Crystal  Space group  System  Theory  Result
calcium lanthanum sulfide  I-42d, tetragonal  -  r2SCAN  highest polar longitudinal frequency 314 cm-1
potassium tetraperoxoniobate  I-42m, tetragonal  -  r2SCAN  refractive indices for light polarised (across c) 1.631; refractive indices for light polarised (along c) 1.636
Sr3Fe2O4Cl2  I4/mmm, tetragonal  at 600 K  r²SCAN+U  median free path (heat carriers) 2.8 nm; median speed (heat carriers) 2.7 km/s; median lifetime (heat carriers) 1.3 ps
Pb2YSbO6  C2/c, monoclinic  -  r2SCAN  mean phonon frequency (Pb) 74 cm-1; mean phonon frequency (Y) 194 cm-1; mean phonon frequency (Sb) 238 cm-1; mean phonon frequency (O) 380 cm-1
FeAs2O6  C2/m, monoclinic  -  r²SCAN+U  energy above hull 0.0 meV/atom; density 5.47 g/cm³
CrVO3  R3c, rhombohedral  -  r²SCAN+U  volume 9.9 Å³/atom
FeAl(BO3)2  R-3, rhombohedral  -  r²SCAN+U  rms displacement at 298 K (Fe, c) 0.060 Å; rms displacement at 298 K (Fe, perpendicular to c) 0.059 Å; rms displacement at 298 K (Al, c) 0.060 Å; rms displacement at 298 K (Al, perpendicular to c) 0.056 Å; rms displacement at 298 K (B, c) 0.068 Å; rms displacement at 298 K (B, perpendicular to c) 0.057 Å
Sr2InOsO6  P21/c  at 300 K  r2SCAN  frequency below which heat is carried in 100 nm grains (50%) 75 cm-1; frequency below which heat is carried in 100 nm grains (90%) 345 cm-1
CaCo2As2  I4/mmm, tetragonal  -  r2SCAN  rms displacement along one axis at 298 K (Ca) 0.089 Å; rms displacement along one axis at 298 K (Co) 0.079 Å; rms displacement along one axis at 298 K (As) 0.075 Å
gadolinium pyrosilicate  P21/c, monoclinic  at 600 K  r2SCAN  frequency below which heat is carried in 100 nm grains (50%) 59 cm-1; frequency below which heat is carried in 100 nm grains (90%) 289 cm-1
CsSmO2  P63/mmc, hexagonal  -  r2SCAN  electronic permittivity 3.89; ionic permittivity 14.2; refractive index 1.97; birefringence 0.068; reflectance below the gap 0.107; electronic polarisability 9.15 Å³ per formula unit
La6MgSn2S14  P3, trigonal  -  r2SCAN  hole Frohlich coupling 1.76; hole polaron binding 59 meV; hole polaron mass 1.0 m_e; mean longitudinal polar phonon 32 meV
PtVO4  I41md, tetragonal  at 300 K  r2SCAN  lattice thermal conductivity 23 W/(m K); isotopically pure lattice thermal conductivity 23 W/(m K); lattice thermal conductivity in 100 nm grains 11 W/(m K); lattice thermal diffusivity 8.0 mm²/s; isochoric heat capacity 2.86 MJ/(m³ K); heat capacity weighted anharmonic linewidth percent of frequency 1.1
LiLa2RuO6  P21/c, monoclinic  -  r²SCAN and HSE06  static dielectric constant 25.0
LaRhP  I41md, tetragonal  -  r2SCAN  mean on site force constant (La) 87 N/m; mean on site force constant (Rh) 105 N/m; mean on site force constant (P) 128 N/m
SrAs  P-62m, hexagonal  -  r²SCAN+rVV10  mean phonon frequency (Sr) 118 cm-1; mean phonon frequency (As) 135 cm-1